compound  space group  system  method  remark  surface formation energy [J/m²]
rhombohedral CaHgI2 (11-20) surface  R-3m, no. 166  15.4 Å thick film  r²SCAN+SOC  doubtful: it includes the strain energy of another functional's geometry  0.18
orthorhombic YInO3 (001) surface  Pnma, no. 62  5.5 Å thick film  MACE-MPA-0 (machine-learned potential)  -  1.27
orthorhombic RuNi4 (001) surface  Immm, no. 71  6.2 Å thick film  SevenNet-0 (machine-learned potential)  -  2.07
cubic Cs2ThCl6 (111) surface  Fm-3m, no. 225  6.2 Å thick film  HSEsol  doubtful: it includes the strain energy of another functional's geometry  0.04
hexagonal Ti2PBi (11-20) surface  P6_3/mmc, no. 194  5.4 Å thick film  PBEsol  -  1.59
tetragonal YSeF (101) surface  P4/nmm, no. 129  10.1 Å thick film  PBEsol  -  0.90
tetragonal MgRh4Ge6 (001) surface  I-42m, no. 121  13.6 Å thick film  PET-OMAD-S (machine-learned potential)  -  1.47
monoclinic Mg3PdZn (001) surface  C2/m, no. 12  11.3 Å thick film  PET-OMat-S (machine-learned potential)  -  0.91
tetragonal NpAsS (100) surface  P4/nmm, no. 129  9.5 Å thick film  PET-OMat-S (machine-learned potential)  -  1.04
orthorhombic CaAuZn3 (110) surface  Cmcm, no. 63  20.5 Å thick film  HSE06  doubtful: it includes the strain energy of another functional's geometry  0.75
Sc4Ag2CuAl  R-3m  (11-20) surface, 7.1 Å film  PET-OMat-S (machine-learned potential)  -  1.13
Ti2CuAl4  R3m  (11-20) surface, 4.2 Å film  WC  doubtful: it includes the strain energy of another functional's geometry  1.59
tetragonal SrCuNiP2 (100) surface  I-4m2, no. 119  12.0 Å thick film  SevenNet-l3i5 (machine-learned potential)  -  0.70
tetragonal Zr4GeSi (101) surface  P4/mcc, no. 124  8.3 Å thick film  HSE06  doubtful: it includes the strain energy of another functional's geometry  2.11
orthorhombic CuGeNO (010) surface  Pmc2_1, no. 26  20.2 Å thick film  r2SCAN  -  1.51
orthorhombic ScAsSe (001) surface  Pnma, no. 62  4.5 Å thick film  HISS  doubtful: it includes the strain energy of another functional's geometry  0.33